Computed values

Crystal, System, Functional, Shortest F-Sn bond length between adsorbate and surface [angstrom], Maximum adsorption-induced C–F bond length change [angstrom], Maximum adsorption-induced C–H bond length change [angstrom]
CHF3 on the clean rutile SnO2(110) surface, "molecular adsorption, coverage 0.78 nm⁻²", r²SCAN+rVV10, 2.43, 0.061, -0.001